First-principles data

LAK on r2SCAN geometries gives AlAs (F-43m) with a substitutional silicon concentration of 1.4×10²¹ cm⁻³ (6.25% of the aluminum sublattice) (periodic array of neutral dopants, at the undoped r2SCAN lattice, no spin-orbit coupling) (remark: not checked against measurements) an E$_{F}$ − E$_{C}$ (undoped host with the same number of electrons in jellium) of 0.446 eV.

TASK on r2SCAN geometries gives wurtzite CdS (P63mc) with In on 1.39% of the Cd sites (2.8×10²⁰ cm⁻³) (periodic array of neutral dopants, at the undoped r2SCAN+rVV10 lattice, no spin-orbit coupling) (remark: not checked against measurements) a Fermi level position above the CBM of 0.524 eV.

TASK on r2SCAN geometries gives Si$_{3}$Ge (P-4m2) with a substitutional Bi concentration of 3.8×10²⁰/cm³ (1.04% of Si lattice sites) (ordered alloy, periodic array of neutral dopants, site beside 2 Si and 2 Ge, at the undoped r2SCAN lattice, site symmetry mm2, no spin-orbit coupling) (remark: not checked against measurements; another form is close in energy, and other methods may prefer it; the sampled k-points may miss some valleys) an E$_{F}$ − E$_{C}$ (undoped host with the same number of electrons in jellium) of 0.350 eV.

r2SCAN predicts that C2/m β-Ga$_{2}$O$_{3}$ with 4.17% Ta-for-Ga substitution (1.6×10²¹ dopants per cm³) (periodic array of neutral dopants, site beside 6 O, at the undoped r2SCAN lattice, site symmetry m, no spin-orbit coupling) (remark: not checked against measurements) has a Fermi level position above the CBM of 1.336 eV.

LAK on r2SCAN geometries predicts that Ta-doped InGaZnO$_{4}$ (R3m, 11.1% of Ga sites substituted, 1.4×10²¹ cm⁻³) (crystal with Ga and Zn in separate layers, periodic array of neutral dopants, at the undoped r2SCAN lattice, site symmetry m, no spin-orbit coupling) (remark: not checked against measurements; another form is close in energy, and other methods may prefer it) has an E$_{F}$ − E$_{C}$ (undoped host with the same number of electrons in jellium) of 1.855 eV.

r2SCAN predicts that cerium-doped cubic SrTiO$_{3}$ (space group Pm-3m), 6.25% Sr-site substitution, 1.0×10²¹ cm⁻³ (periodic array of neutral dopants, at the undoped r2SCAN lattice, no spin-orbit coupling) (remark: not checked against measurements; forms that distort the whole host were lower) has an E$_{F}$ − E$_{C}$ (undoped host with the same number of electrons in jellium) of 0.153 eV.

r2SCAN gives InSb (F-43m) with Sn on 1.56% of the In sites (2.3×10²⁰ cm⁻³) (periodic array of neutral dopants, at the undoped r2SCAN+rVV10 lattice, no spin-orbit coupling) (remark: not checked against measurements; the sampled k-points may miss some valleys) an E$_{F}$ − E$_{C}$ (undoped host with the same number of electrons in jellium) of 0.841 eV.

r2SCAN gives BAs (F-43m) with a substitutional silicon concentration of 2.3×10²¹ cm⁻³ (6.25% of the boron sublattice) (periodic array of neutral dopants, at the undoped r2SCAN lattice, no spin-orbit coupling) (remark: not checked against measurements; the Fermi level is uncertain) a Fermi level position above the CBM of 0.443 eV.